Simulation summary

Calculations on a V_Ge× center (site 4 of 5) in Ge5C in P-1 (24-atom cell) with GFN1-xTB (tight binding) yield a density of states within about 0.4 eV of the Fermi energy of 0.287 states/eV per atom.

Calculations on a Hf_Nb center (site 2 of 2) in TaNb2CN2 in Imm2 (under +1.5% of biaxial strain in the (001) plane (on the ordered crystal's own axes), 10% Hf) with optB88-vdW yield a density of states within about 0.4 eV of the Fermi energy of 0.362 states/eV per atom.